r²SCAN+D3(BJ)-ATM+SOC run on (010)-oriented BCsF₄ surface (Pnma, #62), 8.7 Å slab finished: electron affinity = 0.82 eV